According to r2SCAN-D4//ωB97X-D3(BJ), gaseous ZnMe2 (name: dimethylzinc) (remark: this method's mean absolute error is over its lab check's limit) has an IE_v of 9.19 eV. At the PBE0-D3(BJ)//ωB97X-D3(BJ) level, gaseous ZrCl(NH2) (name: amidochlorozirconium) (remark: not checked against measurements; a ground state's spin is unsure) shows an IE_v of 6.81 eV, an IE_ad of 6.54 eV, an E(neutral) − E(anion) with both at the neutral equilibrium geometry of 0.71 eV and an AEA of 0.81 eV.